We ran r2SCAN ΔSCF on r2SCAN+rVV10 geometries on a C atom (in a molecule with no bond to the surface; bonded to 3 H and Si; one of 6 alike) of intact adsorbed SiMe3(NHSiMe3) on amorphous SiO₂ surface with OH at an areal density of 4.1 nm⁻² (coverage 0.69 per nm²) (remark: its lab check passed, but had no case like this; one small patch, and a learned potential made the glass; the surface is metastable, as it has a lower form) and found that its BE(C 1s) relative to E_vac of the surface prior to adsorption (single-line experimental calibration) is 289.36 eV.